DFT results

Crystal, Symmetry, Theory, Result
PdCuIn2, Fm-3m, DFT-HSE06, stiffness matrix element C44 50.87 GPa; Poisson's ratio (Hill) 0.383
Mo7Nb, I4/mmm, PET-OMat-S (machine-learned potential), stiffness matrix element C44 84.69 GPa; Poisson's ratio (Hill) 0.312; longitudinal sound velocity vl (polycrystalline) 6.163 km/s; polycrystalline shear wave velocity 3.222 km/s; Debye temperature ΘD from the average sound velocity 425.3 K
B2InSeZr4, P-6m2, SevenNet-0 (machine-learned potential), stiffness matrix element C44 47.47 GPa; Poisson's ratio (Hill) 0.323; longitudinal sound velocity vl (polycrystalline) 5.147 km/s; polycrystalline shear wave velocity 2.631 km/s; Debye temperature ΘD from the average sound velocity 332.4 K
TaTiW6, P4/mmm, MACE-MPA-0 (machine-learned potential), stiffness matrix element C44 102.7 GPa; Poisson's ratio (Hill) 0.332; longitudinal sound velocity vl (polycrystalline) 5.282 km/s; polycrystalline shear wave velocity 2.652 km/s; Debye temperature ΘD from the average sound velocity 349.3 K
ordered CsNaS0.5Te0.5, P4mm, PET-OMat-S (machine-learned potential), stiffness matrix element C44 7.83 GPa; Poisson's ratio (Hill) 0.267; longitudinal sound velocity vl (polycrystalline) 2.810 km/s; polycrystalline shear wave velocity 1.584 km/s; Debye temperature ΘD from the average sound velocity 158.5 K
As2In4NP, R3m, PET-OMAD-S (machine-learned potential), stiffness matrix element C44 22.65 GPa; Poisson's ratio (Hill) 0.323; empirical-model Hv 3.990 GPa; longitudinal sound velocity vl (polycrystalline) 4.234 km/s; polycrystalline shear wave velocity 2.167 km/s; Debye temperature ΘD from the average sound velocity 250.1 K
ordered Cs1.5Li1.5P, R-3m, MACE-MPA-0 (machine-learned potential), stiffness matrix element C44 10.18 GPa; Poisson's ratio (Hill) 0.342; longitudinal sound velocity vl (polycrystalline) 2.892 km/s; polycrystalline shear wave velocity 1.419 km/s; Debye temperature ΘD from the average sound velocity 148.8 K
TaNbV2C3, R3m, PET-MAD-S 1.6 (machine-learned potential), stiffness matrix element C44 86.40 GPa; Poisson's ratio (Hill) 0.268; longitudinal sound velocity vl (polycrystalline) 6.553 km/s; polycrystalline shear wave velocity 3.689 km/s; Debye temperature ΘD from the average sound velocity 547.4 K